Calculated properties

| crystal | case | functional | remark | result |
|---|---|---|---|---|
| [TeOF(OH)4]⁻ = [TeO2F(OH)3]²⁻ + H⁺ (aqueous) | - | DLPNO-CCSD(T)/CBS//B3LYP-D4 plus ωB97M-V/SMD solvation with no outer waters and a literature proton hydration energy | the same calculation in ωB97M-V/SMD missed its lab check; the method's mean absolute error on like measurements is 4.4 log units | pK_a at 25 °C 15.2 |
| aqueous-phase deprotonation step [TeO(OH)2(H2O)] → [TeO2(OH)]⁻ + H2O + H⁺ | - | LC-ωPBE-D3(BJ)/SMD//B3LYP-D4 with no outer waters and a literature proton hydration energy | the same calculation in ωB97M-V/SMD missed its lab check; the method's mean absolute error on like measurements is 4.1 log units | pK_a at 25 °C 8.9 |
| reaction [BF2(OH)(H2O)](aq) ⇌ [BF2(OH)2]⁻(aq) + H⁺(aq) | - | PBE0-D3(BJ)/SMD//B3LYP-D4 with 12 explicit outer waters | the same calculation in ωB97M-V/SMD missed its lab check; the method's mean absolute error on like measurements is 2.2 log units | pK_a at 25 °C 2.5 |
| [TaF5(OH)]⁻ = [TaOF5]²⁻ + H⁺ (aqueous) | - | ωB97M-V/SMD//B3LYP-D4 with 12 explicit outer waters | this method missed its lab check; the method's mean absolute error on like measurements is 1.6 log units | pK_a at 25 °C 5.5; standard molar Gibbs energy of reaction at 25 °C 31.4 kJ mol⁻¹ |
| the aqueous equilibrium [PtCl(OH)3(H2O)2] ⇌ [PtCl(OH)4(H2O)]⁻ + H⁺ | - | r2SCAN-D4/SMD//B3LYP-D4 with 12 explicit outer waters | the same calculation in ωB97M-V/SMD missed its lab check; the method's mean absolute error on like measurements is 2.6 log units | pK_a at 25 °C 5.2 |
| aqueous-phase deprotonation step [MoO2F(OH)(H2O)2] → [MoO3F(H2O)]⁻ + H2O + H⁺ | - | LC-ωPBE-D3(BJ)/SMD//B3LYP-D4 with no outer waters and a literature proton hydration energy | the same calculation in ωB97M-V/SMD missed its lab check; the method's mean absolute error on like measurements is 4.1 log units | pK_a at 25 °C 2.5 |
| [Ga(C6H6O7)(H2O)4]⁺ = [Ga(C6H5O7)(H2O)3] + H2O + H⁺ (aqueous) | ligand, in any protonation state: citrate | ωB97M-V/C-PCM//B3LYP-D4 with no outer waters and a literature proton hydration energy | the same calculation in ωB97M-V/SMD missed its lab check | pK_a at 25 °C -3.4 |
| reaction [Zn(C3H4N2)(H2O)5]²⁺ ⇌ [Zn(C3H4N2)(OH)(H2O)3]⁺ + H2O + H⁺ in aqueous solution | ligand, in any protonation state: pyrazole | ωB97M-V/SMD//B3LYP-D4 with 12 explicit outer waters | this method missed its lab check; the method's mean absolute error on like measurements is 1.6 log units | pK_a at 25 °C 8.5; standard molar Gibbs energy of reaction at 25 °C 48.6 kJ mol⁻¹ |
| reaction [VOF(OH)2](aq) ⇌ [VO2F(OH)]⁻(aq) + H⁺(aq) | - | ωB97M-V/SMD//B3LYP-D4 with no outer waters and a literature proton hydration energy | this method missed its lab check; the method's mean absolute error on like measurements is 4.1 log units | pK_a at 25 °C -1.9; standard molar Gibbs energy of reaction at 25 °C -10.7 kJ mol⁻¹ |
| acid dissociation [AlF(H2O)5]²⁺ ⇌ [AlF(OH)(H2O)4]⁺ + H⁺ in water | - | PBE0-D3(BJ)/SMD//B3LYP-D4 with 12 explicit outer waters | the same calculation in ωB97M-V/SMD missed its lab check; the method's mean absolute error on like measurements is 2.2 log units | pK_a at 25 °C 4.0 |
| the aqueous equilibrium [Al(H2O)6]³⁺ ⇌ [Al(OH)(H2O)5]²⁺ + H⁺ | - | PBE0-D3(BJ)/SMD//B3LYP-D4 with 12 explicit outer waters | the same calculation in ωB97M-V/SMD missed its lab check; the method's mean absolute error on like measurements is 2.2 log units | pK_a at 25 °C 2.7 |
| [Cu(OH)(H2O)5]⁺ = [Cu(OH)2(H2O)3] + H2O + H⁺ (aqueous) | - | r2SCAN-D4/SMD//B3LYP-D4 with 12 explicit outer waters | the same calculation in ωB97M-V/SMD missed its lab check; the method's mean absolute error on like measurements is 2.6 log units | pK_a at 25 °C 6.2 |